Computed values

Compound & Method & Shortest Mn-I bond length (center to ligand) [Å] & Longest Mn–I distance from central atom to ligand [Å] & IAO net atomic charge on the central manganese atom [e] & Central-atom Mn charge from Bader charge analysis [e] \\
\hline
gaseous MnI3 & PBE0-D3(BJ) & 2.523 & 2.623 & 1.13 & 1.14 \\